Computed values

Mo5RuIrAl (Pmm2, orthorhombic), neutral iridium vacancy defect (Vac_Ir), 32 atoms per supercell; GGA-PBEsol; density of states within about 0.4 eV of the Fermi level 0.746 states/eV per atom
vanadium ditelluride (P-6m2, hexagonal); MGGAC; density of states within about 0.4 eV of the Fermi level 0.378 states/eV per atom; spin polarisation near the Fermi level 66.11 %; largest spin moment on one atom 1.421 μB
Zr2Ni2Sn (P42/mnm); GGA-PBEsol; density of states within about 0.4 eV of the Fermi level 0.564 states/eV per atom
RuPtNi2Al4 (P4/mmm), Ag substituting for Pt, 1 in 4; r²SCAN-L; density of states within about 0.4 eV of the Fermi level 0.403 states/eV per atom
Sn2GeSi (Pm, monoclinic), neutral tin self-interstitial (Sn_i), 24 atoms per supercell; optPBE-vdW; density of states within about 0.4 eV of the Fermi level 0.195 states/eV per atom
La2Ru2GeSi (P4mm, tetragonal); HSE06 hybrid DFT; density of states within about 0.4 eV of the Fermi level 0.563 states/eV per atom
MnP-type WP (Pnma), Zr substituting for W, 1 in 16; r²SCAN+rVV10; density of states within about 0.4 eV of the Fermi level 0.433 states/eV per atom
Sc6Ge2PTe3 (C2/m, monoclinic); GGA-PBEsol; density of states within about 0.4 eV of the Fermi level 0.290 states/eV per atom
AgBrCl, neutral Cl vacancy in a sheet, 36-atom cell; HSE06 hybrid DFT (remark: doubtful: the run may have ended in a false, metastable or unconverged electronic or spin state); density of states within about 0.4 eV of the Fermi level 0.649 states/eV per atom
Sr2Rh4Sn3Sb (C222, orthorhombic), aluminum dopant on a tin site (Al_Sn) (5-fold site), sublattice concentration 1/9; GGA-PBEsol; density of states within about 0.4 eV of the Fermi level 0.536 states/eV per atom
Y4PtAu3 (Pmm2, orthorhombic); r2SCAN meta-GGA; density of states within about 0.4 eV of the Fermi level 0.648 states/eV per atom
Ca5Pt2 (P-1, triclinic), scandium dopant on a calcium site (Sc_Ca) (10-fold site), sublattice concentration 1/20; HSE06 hybrid DFT; density of states within about 0.4 eV of the Fermi level 0.476 states/eV per atom
Ba2PtSi (R3m, rhombohedral); r²SCAN+SOC; density of states within about 0.4 eV of the Fermi level 0.738 states/eV per atom
Sr2AlPbBi4 (Pmma, orthorhombic); TM; density of states within about 0.4 eV of the Fermi level 0.500 states/eV per atom
MoPd12 (Im-3, cubic), neutral molybdenum antisite on the palladium site (Mo_Pd), 26 atoms per supercell; HISS; density of states within about 0.4 eV of the Fermi level 0.526 states/eV per atom
Ba2IrGaN (P4/mmm), Sr substituting for Ba, 1 in 12; DFT-LDA; density of states within about 0.4 eV of the Fermi level 0.584 states/eV per atom
WAl4 (Cm, monoclinic), gallium dopant on an aluminum site (Ga_Al) (site 4 of 7), sublattice concentration 1/24; SCAN; density of states within about 0.4 eV of the Fermi level 0.312 states/eV per atom
AgCuZn2 (I-4m2, tetragonal); DFT-LDA; density of states within about 0.4 eV of the Fermi level 0.212 states/eV per atom
PtAgCuAl9 (P4mm, tetragonal), neutral aluminum antisite on the platinum site (Al_Pt), 48 atoms per supercell; r²SCAN+SOC; density of states within about 0.4 eV of the Fermi level 0.280 states/eV per atom
MoPd6Zn (P4/mmm, tetragonal), neutral zinc antisite on the molybdenum site (Zn_Mo), 32 atoms per supercell; r2SCAN meta-GGA; density of states within about 0.4 eV of the Fermi level 0.637 states/eV per atom
Zr2S3 (P-31c, trigonal), titanium dopant on a zirconium site (Ti_Zr) (site 2 of 3), sublattice concentration 1/16; HSE03; density of states within about 0.4 eV of the Fermi level 0.360 states/eV per atom
V3MoO6 (R3), S substituting for O (site 2 of 2), 1 in 24; GGA-PBEsol (remark: doubtful: it relaxed to a cell whose proportions differ from the given one's by over 8%); density of states within about 0.4 eV of the Fermi level 0.491 states/eV per atom; spin polarisation near the Fermi level 19.10 %; net spin moment of the cell 12.2 μB; largest spin moment on one atom 1.102 μB
IrAu2Zn5 (C2/m), neutral Zn vacancy (next to 4 Ir and 8 Zn), 32-atom cell; vdW-DF2; density of states within about 0.4 eV of the Fermi level 0.274 states/eV per atom
Ir3Co (P-6m2, hexagonal); GGA-PBEsol; density of states within about 0.4 eV of the Fermi level 1.150 states/eV per atom; spin polarisation near the Fermi level 1.30 %; largest spin moment on one atom 1.653 μB
Sc2Pd4ZnIn (R-3m, rhombohedral), hafnium dopant on a scandium site (Hf_Sc), sublattice concentration 1/8; r²SCAN+SOC; density of states within about 0.4 eV of the Fermi level 0.504 states/eV per atom
ZrRhZnIn (F-43m, cubic), tungsten dopant on a zirconium site (W_Zr), sublattice concentration 1/8; GGA-PBEsol; density of states within about 0.4 eV of the Fermi level 0.271 states/eV per atom
Ba3Zn2Sn2 (C2/m), Y substituting for Ba (8-fold site), 1 in 12; HSEsol; density of states within about 0.4 eV of the Fermi level 0.497 states/eV per atom
AgCu2 (Cm, monoclinic), zinc dopant on a copper site (Zn_Cu) (site 3 of 6), sublattice concentration 1/24; r2SCAN meta-GGA; density of states within about 0.4 eV of the Fermi level 0.284 states/eV per atom
SnSi4C2Ge3 (Cm), neutral C-on-Si antisite (next to 1 C), 30-atom cell; DFT-LDA; density of states within about 0.4 eV of the Fermi level 0.155 states/eV per atom
Pd14ZnAs (Amm2, orthorhombic); r²SCAN+rVV10; density of states within about 0.4 eV of the Fermi level 1.027 states/eV per atom
Ti2Rh5Si (Pbam, orthorhombic); HSE06 hybrid DFT; density of states within about 0.4 eV of the Fermi level 0.296 states/eV per atom
Y8CuTe4Se3 (R-3m, rhombohedral); GGA-PBEsol; density of states within about 0.4 eV of the Fermi level 0.488 states/eV per atom